DFT results

| crystal | space group | case | functional | calculated electronic band gap [eV] | observed |
|---|---|---|---|---|---|
| ZrTi3Si2Ge2 | #25 | 12 GPa | LDA | 0.0 | - |
| niobium carbide NbC2 | #191 | - | revPBE | 0.0 | - |
| GeSi15 | P3m1 | +3.6% shear strain between [0001] and [11-20] | HSE06@PBE | 0.9 | - |
| Mg3Cd3Zn2S8 | C2/m | - | r²SCAN | 1.3 | - |
| galena (PbS) | #225 | - | GW (G0W0 from PBE) | 0.7 | band gap 0.4 eV (bulk) |
| tungsten oxide WO3 | #221 | - | LDA | 0.5 | WO3 (monoclinic, P21/c): band gap 2.8 eV |
| PbNbAsO6 | #149 | - | HSE06@PBE | 2.6 | - |
| ZnAl2O4 spinel | Fd-3m | -2.4% biaxial strain in the (001) plane, other dimensions held | HSE06@PBE | 6.1 | - |
| cristobalite-type BAsO4 | I-4 | +1.5% biaxial strain in the (110) plane, other dimensions held | HSE06@PBE | 6.4 | - |
| yttrium scandium gallium nitride Y6ScGaN8 | #12 | uniaxial strain ε = +1% along [001] | GLLB-SC | 1.9 | - |
| barium strontium titanium oxide BaSrTi2O6 | #123 | - | r²SCAN | 2.2 | Ba0.5Sr0.5TiO3 (alloy, Pm-3m): optical gap 3.05 eV (film, spin-coated at 5500 rpm on Si, annealed at 850 C, Tauc plot from reflectance) |
| ordered Cs0.75Rb0.25Cl | #65 | uniaxial strain ε = +2% along [010] | GGA-PBE | 4.9 | - |